Simulation summary

| Compound | Functional | Eg^dir − Eg (DD-r2SCANH) [eV] |
|---|---|---|
| Ga1 P1 | DD-r2SCANH with spin-orbit coupling | 0.58 |